- monoclinic Ba2Ag2HfSe4S in Cm: PET-OMAD-S (machine-learned potential) shear modulus (Hill average) 23.76 GPa, Young's modulus (Hill average) 62.62 GPa, Poisson's ratio (Hill average) 0.318, longitudinal speed of sound in a polycrystal 3.642 km/s, transverse speed of sound in a polycrystal 1.882 km/s, elastic Debye temperature 214.1 K
- Y2RePt3Si4 in P-4m2, +3% biaxial strain in the (001) plane: r²SCAN+SOC volume 18 Å³ per atom
- monoclinic CdMnS2 in Cm, under biaxial strain of +1% in the (100) plane, other dimensions fixed: PBEsol net moment 0.0 μB per atom
- tetragonal Cr5B3 in I4/mcm, applied [001]–[100] shear of +3.38%: PBEsol computed band gap 0.0 eV [experimental value: unstrained Cr5B3 (I4/mcm): band gap = 0 eV (metallic, no gap)]
- tetragonal V4Mn in I4/m: PBEsol (remark: without LO-TO splitting) top optical phonon 321 cm⁻¹
- rhombohedral Al5CuSe6S2 in R3m: PET-MAD-S 1.6 (machine-learned potential) shear modulus (Hill average) 39.03 GPa, Young's modulus (Hill average) 100.9 GPa, elastic constant C11 141.2 GPa, elastic constant C12 52.66 GPa, elastic constant C13 45.05 GPa, elastic constant C33 163.3 GPa
- tetragonal Fe6Cu3PdMn2 in P4/mmm: PET-OMat-S (machine-learned potential) shear modulus (Hill average) 80.66 GPa, Young's modulus (Hill average) 204.3 GPa, elastic constant C11 286.4 GPa, elastic constant C12 45.82 GPa, elastic constant C13 113.6 GPa, elastic constant C33 194.7 GPa
- rhombohedral Sn7S5Se2 in R-3m: PBEsol energy of formation -0.5 eV per atom